crystal  space group  case  functional  Ru–Se nearest-neighbour bond length for charge -1 [angstrom]  off-center displacement of Ru (charge state -1) [angstrom]
ordered Mg₀.₅Zn₀.₅Se  P4̄m2, tetragonal  substitutional Ru on the Mg site, alloy with an ordered atomic arrangement  HSE06 hybrid DFT  2.53  0.01